First-principles data

[harmonic transition-state theory on RPBE//rev-vdW-DF2] reaction Mo((CH3)3CN)2(N(CH3)2)(NH3)* → Mo((CH3)3CN)2(NH3)* + N(CH3)2* on Mo/N-terminated β-Mo2N(001) (remark: the program warned about an electronic state; the barrier may be too low, as DFT didn't follow the whole path): log10 of the forward rate constant in s⁻¹ (200 °C) = 6.0, log10 of the forward rate constant in s⁻¹ (300 °C) = 7.4, log10 of the forward rate constant in s⁻¹ (400 °C) = 8.3, log10 of the backward rate constant in s⁻¹ (300 °C, per site at unit coverages) = 1.3
[harmonic transition-state theory on optB88-vdW//rev-vdW-DF2] bond scission in adsorbed NCCN to give 2 CN* on Rh(211) (remark: the same calculation in rev-vdW-DF2 missed its lab check on barriers): log10 of the forward rate constant in s⁻¹ (200 °C) = 10.4, log10 of the forward rate constant in s⁻¹ (300 °C) = 10.8, log10 of the forward rate constant in s⁻¹ (400 °C) = 11.1, log10 of the backward rate constant in s⁻¹ (300 °C, per site at unit coverages) = -5.1
[harmonic transition-state theory on optB88-vdW//rev-vdW-DF2] dissociation of adsorbed BF2 into adsorbed BF and F on W(110) (remark: the same calculation in rev-vdW-DF2 missed its lab check on barriers): log10 of the forward rate constant in s⁻¹ (200 °C) = 9.5, log10 of the forward rate constant in s⁻¹ (300 °C) = 10.0, log10 of the forward rate constant in s⁻¹ (400 °C) = 10.4, log10 of the backward rate constant in s⁻¹ (300 °C, per site at unit coverages) = 5.2
[harmonic transition-state theory on r2SCAN+rVV10//rev-vdW-DF2] reaction Pt(acac)* → Pt(CH3C(O)CHC(CH2)O)* + H* on Si-terminated PtSi(011) (axes b < a < c), acac: acetylacetonate (remark: the same calculation in rev-vdW-DF2 missed its lab check on barriers; the barrier may be too low, as DFT didn't follow the whole path): log10 of the forward rate constant in s⁻¹ (200 °C) = 2.8, log10 of the forward rate constant in s⁻¹ (300 °C) = 4.5, log10 of the forward rate constant in s⁻¹ (400 °C) = 5.7, log10 of the backward rate constant in s⁻¹ (300 °C, per site at unit coverages) = 1.6
[harmonic transition-state theory on rev-vdW-DF2] Ru(0001): cyclo[CH(CH2CH3)CH2CH2CH2CH2]* → cyclo[C(CH2CH3)CH2CH2CH2CH2]* + H* (remark: this method missed its lab check on barriers): log10 of the forward rate constant in s⁻¹ (200 °C) = 4.9, log10 of the forward rate constant in s⁻¹ (300 °C) = 6.2, log10 of the forward rate constant in s⁻¹ (400 °C) = 7.2, log10 of the backward rate constant in s⁻¹ (300 °C, per site at unit coverages) = 6.5, log10 of the reaction probability per collision from the gas (300 °C) = -3.1
[harmonic transition-state theory on r2SCAN+rVV10//rev-vdW-DF2] conversion of cyclic BBB to open-chain BBB (both adsorbed) on Mo(321) (remark: the same calculation in rev-vdW-DF2 missed its lab check on barriers): log10 of the forward rate constant in s⁻¹ (200 °C) = 12.0, log10 of the forward rate constant in s⁻¹ (300 °C) = 12.2, log10 of the forward rate constant in s⁻¹ (400 °C) = 12.4, log10 of the backward rate constant in s⁻¹ (300 °C) = 9.2
[harmonic transition-state theory on r2SCAN+rVV10//rev-vdW-DF2] I loss from cyclo[C(CH2CH3)(SiI2)CHCHCHCH]* to the surface, giving cyclo[C(CH2CH3)(SiI)CHCHCHCH]* + I*, on Ni/Si-terminated NiSi(111) (remark: the same calculation in rev-vdW-DF2 missed its lab check on barriers): log10 of the forward rate constant in s⁻¹ (200 °C) = 12.0, log10 of the forward rate constant in s⁻¹ (300 °C) = 12.3, log10 of the forward rate constant in s⁻¹ (400 °C) = 12.6, log10 of the backward rate constant in s⁻¹ (300 °C, per site at unit coverages) = 6.6
[harmonic transition-state theory on r2SCAN+rVV10//rev-vdW-DF2] dissociation of adsorbed CH3CH2CH3 into CH3CH2CH2* and H* on Si-terminated CoSi2(111) (remark: the same calculation in rev-vdW-DF2 missed its lab check on barriers): log10 of the forward rate constant in s⁻¹ (200 °C) = 1.4, log10 of the forward rate constant in s⁻¹ (300 °C) = 3.2, log10 of the forward rate constant in s⁻¹ (400 °C) = 4.5, log10 of the backward rate constant in s⁻¹ (300 °C, per site at unit coverages) = 0.6, log10 of the reaction probability per collision from the gas (300 °C) = -9.5
[harmonic transition-state theory on rev-vdW-DF2] TiBr4* + SiCl3* → TiBr3* + SiBrCl3* on C54-TiSi2(111) (Si termination) (remark: this method missed its lab check on barriers; close to its periodic image, so may depend on the cell's size; further bonds break past the saddle): log10 of the forward rate constant in s⁻¹ (200 °C, per site at unit coverages) = -4.5, log10 of the forward rate constant in s⁻¹ (300 °C, per site at unit coverages) = -1.6, log10 of the forward rate constant in s⁻¹ (400 °C, per site at unit coverages) = 0.5, log10 of the backward rate constant in s⁻¹ (300 °C, per site at unit coverages) = 4.1
[harmonic transition-state theory on RPBE//rev-vdW-DF2] the reaction CH2NCH* → CH2NC* + H* on Si-terminated IrSi(011) (axes b < a < c): log10 of the forward rate constant in s⁻¹ (200 °C) = 5.9, log10 of the forward rate constant in s⁻¹ (300 °C) = 7.1, log10 of the forward rate constant in s⁻¹ (400 °C) = 8.0, log10 of the backward rate constant in s⁻¹ (300 °C, per site at unit coverages) = 6.5
[harmonic transition-state theory on rev-vdW-DF2] CuI* dissociation to Cu* and I* on the Cu(111) surface (remark: this method missed its lab check on barriers): log10 of the forward rate constant in s⁻¹ (200 °C) = 11.0, log10 of the forward rate constant in s⁻¹ (300 °C) = 11.2, log10 of the forward rate constant in s⁻¹ (400 °C) = 11.4, log10 of the backward rate constant in s⁻¹ (300 °C, per site at unit coverages) = 11.5, log10 of the reaction probability per collision from the gas (300 °C) = 0.0
[harmonic transition-state theory on r2SCAN+rVV10//rev-vdW-DF2] splitting of adsorbed Ta(NH)Br5 into adsorbed Ta(NH)Br4 and one bromine adatom on the nitrogen-terminated (10-11) plane of epsilon-phase TaN (remark: the same calculation in rev-vdW-DF2 missed its lab check on barriers): log10 of the forward rate constant in s⁻¹ (200 °C) = 12.0, log10 of the forward rate constant in s⁻¹ (300 °C) = 12.1, log10 of the forward rate constant in s⁻¹ (400 °C) = 12.1, log10 of the backward rate constant in s⁻¹ (300 °C, per site at unit coverages) = -15.9
[harmonic transition-state theory on rev-vdW-DF2] elementary step SiCl* + H* → HCl* + Si* on tetragonal WSi2(112) with Si termination (remark: this method missed its lab check on barriers): log10 of the forward rate constant in s⁻¹ (200 °C, per site at unit coverages) = -1.7, log10 of the forward rate constant in s⁻¹ (300 °C, per site at unit coverages) = 1.0, log10 of the forward rate constant in s⁻¹ (400 °C, per site at unit coverages) = 2.9, log10 of the backward rate constant in s⁻¹ (300 °C, per site at unit coverages) = 10.3
[harmonic transition-state theory on optB88-vdW//rev-vdW-DF2] bond scission in adsorbed CCH2CH2C to give 2 CH2C* on Ir(111) (remark: the same calculation in rev-vdW-DF2 missed its lab check on barriers): log10 of the forward rate constant in s⁻¹ (200 °C) = -0.7, log10 of the forward rate constant in s⁻¹ (300 °C) = 1.9, log10 of the forward rate constant in s⁻¹ (400 °C) = 3.8, log10 of the backward rate constant in s⁻¹ (300 °C, per site at unit coverages) = 2.1
[harmonic transition-state theory on rev-vdW-DF2] conversion of adsorbed Ti(NH2)F2 and adsorbed hydrogen into adsorbed Ti(NH2)F and adsorbed HF on N/Ti-terminated TiN(100) (remark: this method missed its lab check on barriers; freeing the products takes more than this barrier; a reactant or product has no intact minimum): log10 of the forward rate constant in s⁻¹ (200 °C, per site at unit coverages) = -4.5, log10 of the forward rate constant in s⁻¹ (300 °C, per site at unit coverages) = -1.5, log10 of the forward rate constant in s⁻¹ (400 °C, per site at unit coverages) = 0.6
[harmonic transition-state theory on r2SCAN+rVV10//rev-vdW-DF2] the reaction Co(CH2CHCH2)* + H* → Co* + CH3CHCH2* on Co(0001) (remark: the same calculation in rev-vdW-DF2 missed its lab check on barriers): log10 of the forward rate constant in s⁻¹ (200 °C, per site at unit coverages) = 1.1, log10 of the forward rate constant in s⁻¹ (300 °C, per site at unit coverages) = 3.3, log10 of the forward rate constant in s⁻¹ (400 °C, per site at unit coverages) = 4.8, log10 of the backward rate constant in s⁻¹ (300 °C, per site at unit coverages) = 5.4
[harmonic transition-state theory on optB88-vdW//rev-vdW-DF2] H2_ad → 2 H_ad step on the Si-terminated (112) slab of tetragonal MoSi2 (remark: the same calculation in rev-vdW-DF2 missed its lab check on barriers): log10 of the forward rate constant in s⁻¹ (200 °C) = 2.4, log10 of the forward rate constant in s⁻¹ (300 °C) = 3.6, log10 of the forward rate constant in s⁻¹ (400 °C) = 4.5, log10 of the backward rate constant in s⁻¹ (300 °C, per site at unit coverages) = -1.6, log10 of the reaction probability per collision from the gas (300 °C) = -7.7
[harmonic transition-state theory on optB88-vdW//rev-vdW-DF2] *Al(CH3)Cl2 → *Al(CH3)Cl + *Cl on the Al/Co-terminated CoAl(110) facet (remark: the same calculation in rev-vdW-DF2 missed its lab check on barriers; the saddle is mainly another motion than the bond's breaking): log10 of the forward rate constant in s⁻¹ (200 °C) = 12.1, log10 of the forward rate constant in s⁻¹ (300 °C) = 12.1, log10 of the forward rate constant in s⁻¹ (400 °C) = 12.1, log10 of the backward rate constant in s⁻¹ (300 °C, per site at unit coverages) = 9.2, log10 of the reaction probability per collision from the gas (300 °C) = 0.0
[harmonic transition-state theory on optB88-vdW//rev-vdW-DF2] reaction Ni(EtCp)2* → Ni(EtCp)* + (EtCp)* on Al/Ni-terminated NiAl(110) (remark: the same calculation in rev-vdW-DF2 missed its lab check on barriers; the saddle is mainly another motion than the bond's breaking): log10 of the forward rate constant in s⁻¹ (200 °C) = 5.4, log10 of the forward rate constant in s⁻¹ (300 °C) = 6.7, log10 of the forward rate constant in s⁻¹ (400 °C) = 7.6, log10 of the backward rate constant in s⁻¹ (300 °C, per site at unit coverages) = -6.2, log10 of the reaction probability per collision from the gas (300 °C) = -2.7
[harmonic transition-state theory on optB88-vdW//rev-vdW-DF2] the reaction CH3CH(CH2)NC* + O* → CH3C(CH2)NC* + OH* on Ni(111) (remark: the same calculation in rev-vdW-DF2 missed its lab check on barriers): log10 of the forward rate constant in s⁻¹ (200 °C, per site at unit coverages) = 3.4, log10 of the forward rate constant in s⁻¹ (300 °C, per site at unit coverages) = 5.1, log10 of the forward rate constant in s⁻¹ (400 °C, per site at unit coverages) = 6.2, log10 of the backward rate constant in s⁻¹ (300 °C, per site at unit coverages) = 4.9
[harmonic transition-state theory on RPBE//rev-vdW-DF2] reaction tmm* → CH2C(CH)CH2* + H* on Al-terminated RuAl(100), tmm: trimethylenemethane: log10 of the forward rate constant in s⁻¹ (200 °C) = -3.4, log10 of the forward rate constant in s⁻¹ (300 °C) = -0.6, log10 of the forward rate constant in s⁻¹ (400 °C) = 1.4, log10 of the backward rate constant in s⁻¹ (300 °C, per site at unit coverages) = 4.9
[harmonic transition-state theory on optB88-vdW//rev-vdW-DF2] dissociation of adsorbed SiHCH2CHCH2 into SiCH2CHCH2* and H* on Si-terminated NiSi2(111) (remark: the same calculation in rev-vdW-DF2 missed its lab check on barriers): log10 of the forward rate constant in s⁻¹ (200 °C) = 5.6, log10 of the forward rate constant in s⁻¹ (300 °C) = 6.9, log10 of the forward rate constant in s⁻¹ (400 °C) = 7.8, log10 of the backward rate constant in s⁻¹ (300 °C, per site at unit coverages) = 7.9
[harmonic transition-state theory on optB88-vdW//rev-vdW-DF2] *SiCl2N(CH3)2 → *SiClN(CH3)2 + *Cl on the Co/Si-terminated CoSi(100) facet (remark: the same calculation in rev-vdW-DF2 missed its lab check on barriers): log10 of the forward rate constant in s⁻¹ (200 °C) = 5.4, log10 of the forward rate constant in s⁻¹ (300 °C) = 6.7, log10 of the forward rate constant in s⁻¹ (400 °C) = 7.6, log10 of the backward rate constant in s⁻¹ (300 °C, per site at unit coverages) = 9.5
[harmonic transition-state theory on r2SCAN+rVV10//rev-vdW-DF2] *CH3OH → *CH3O + *H on the Al/Ir-terminated IrAl(110) facet (remark: the same calculation in rev-vdW-DF2 missed its lab check on barriers): log10 of the forward rate constant in s⁻¹ (200 °C) = 8.9, log10 of the forward rate constant in s⁻¹ (300 °C) = 9.6, log10 of the forward rate constant in s⁻¹ (400 °C) = 10.1, log10 of the backward rate constant in s⁻¹ (300 °C, per site at unit coverages) = 1.8, log10 of the reaction probability per collision from the gas (300 °C) = -0.1
[harmonic transition-state theory on optB88-vdW//rev-vdW-DF2] reaction N2* → 2 N* on Si-terminated HfSi(210) (axes b < c < a) (remark: the same calculation in rev-vdW-DF2 missed its lab check on barriers): log10 of the forward rate constant in s⁻¹ (200 °C) = 3.9, log10 of the forward rate constant in s⁻¹ (300 °C) = 5.2, log10 of the forward rate constant in s⁻¹ (400 °C) = 6.1, log10 of the backward rate constant in s⁻¹ (300 °C, per site at unit coverages) = -10.7, log10 of the reaction probability per collision from the gas (300 °C) = -3.6
[harmonic transition-state theory on rev-vdW-DF2] elementary step Nb(CH3)3Cl2* + SiCl3* → Nb(CH3)3Cl* + SiCl4* on Si-terminated NbSi2(10-12) (remark: this method missed its lab check on barriers; the surface itself rearranges; only an estimate, as no saddle converged): log10 of the forward rate constant in s⁻¹ (200 °C, per site at unit coverages) = -2.4, log10 of the forward rate constant in s⁻¹ (300 °C, per site at unit coverages) = 0.4, log10 of the forward rate constant in s⁻¹ (400 °C, per site at unit coverages) = 2.4, log10 of the backward rate constant in s⁻¹ (300 °C, per site at unit coverages) = 3.9
[harmonic transition-state theory on rev-vdW-DF2] reaction Al(C2H5)(Cp)* → Al(C2H5)* + (Cp)* on Al-terminated θ-CuAl2(001) (remark: this method missed its lab check on barriers; a bond is so stretched that an adsorbate may be little more than its pieces; the saddle has no imaginary mode on a rigid slab): log10 of the forward rate constant in s⁻¹ (200 °C) = 12.1, log10 of the forward rate constant in s⁻¹ (300 °C) = 12.2, log10 of the forward rate constant in s⁻¹ (400 °C) = 12.2
[harmonic transition-state theory on r2SCAN+rVV10//rev-vdW-DF2] the reaction AlBrCl2* → AlCl2* + Br* on Al-terminated Al3Ta(110) (remark: the same calculation in rev-vdW-DF2 missed its lab check on barriers): log10 of the forward rate constant in s⁻¹ (200 °C) = 7.0, log10 of the forward rate constant in s⁻¹ (300 °C) = 8.1, log10 of the forward rate constant in s⁻¹ (400 °C) = 8.8, log10 of the backward rate constant in s⁻¹ (300 °C, per site at unit coverages) = 11.4, log10 of the reaction probability per collision from the gas (300 °C) = 0.0
[harmonic transition-state theory on RPBE//rev-vdW-DF2] the reaction cyclo[CH2CHCHCHCHCH]* → C6H6* + H* on Si-terminated Mo3Si(110): log10 of the forward rate constant in s⁻¹ (200 °C) = 7.1, log10 of the forward rate constant in s⁻¹ (300 °C) = 8.4, log10 of the forward rate constant in s⁻¹ (400 °C) = 9.4, log10 of the backward rate constant in s⁻¹ (300 °C, per site at unit coverages) = 4.4
[harmonic transition-state theory on RPBE//rev-vdW-DF2] the reaction CH3NHCH* → CH3NHC* + H* on Si-terminated MnP-type RhSi(011) (axes b < a < c): log10 of the forward rate constant in s⁻¹ (200 °C) = -1.6, log10 of the forward rate constant in s⁻¹ (300 °C) = 1.0, log10 of the forward rate constant in s⁻¹ (400 °C) = 2.8, log10 of the backward rate constant in s⁻¹ (300 °C, per site at unit coverages) = 5.9
[harmonic transition-state theory on rev-vdW-DF2] elementary step CH2C(CH2)NH* → CH2C(CH2)N* + H* on the Ni-terminated (100) surface of δ-Ni2Si (axes b < a < c) (remark: this method missed its lab check on barriers): log10 of the forward rate constant in s⁻¹ (200 °C) = 3.0, log10 of the forward rate constant in s⁻¹ (300 °C) = 4.7, log10 of the forward rate constant in s⁻¹ (400 °C) = 5.9, log10 of the backward rate constant in s⁻¹ (300 °C, per site at unit coverages) = 5.2
[harmonic transition-state theory on optB88-vdW//rev-vdW-DF2] bond scission in CCN* to give CN* and a carbon adatom on the Ru/Si-terminated (110) facet of RuSi in its CsCl-type phase (remark: the same calculation in rev-vdW-DF2 missed its lab check on barriers): log10 of the forward rate constant in s⁻¹ (200 °C) = -1.2, log10 of the forward rate constant in s⁻¹ (300 °C) = 1.2, log10 of the forward rate constant in s⁻¹ (400 °C) = 2.9, log10 of the backward rate constant in s⁻¹ (300 °C, per site at unit coverages) = 3.8